DFT results

At the r²SCAN+U level, Ni₂FePdO₆ (R3, #146) shows a mean phonon frequency (Ni) of 247 cm-1, a mean phonon frequency (Fe) of 230 cm-1, a mean phonon frequency (Pd) of 251 cm-1 and a mean phonon frequency (O) of 440 cm-1.